Simulation summary

Q: What does HSE06 (relaxed in HSE06) give for an O vacancy occupied by two H in amorphous Ga-Zn oxide with Ga:Zn = 1:5 (remark: a learned potential made the glass; not checked against measurements)?
A: The σ(Ea,min) over sites for a single metal-to-metal H hop, q = 0 is 0.43 eV, the between-site standard deviation of the minimum single-jump migration energy Em for going from two H on metal atoms to one on metal and one in an OH group at charge 0 is 0.42 eV and the site-to-site standard deviation of the minimum single-hop activation energy for 2 M–H → H2 (q = 0) is 0.45 eV.

Task: estimate the ωB97M-V/SMD//B3LYP-D4 with no outer waters result for the aqueous conversion of [TiCl(OH)4]⁻ (trigonal bipyramidal, singlet) to [TiOCl(OH)2(H2O)2]⁻ (octahedral, singlet) (balanced by liquid water) (remark: not checked against measurements).
Answer: standard free energy change ΔG° at 25 °C 20.4 kJ mol⁻¹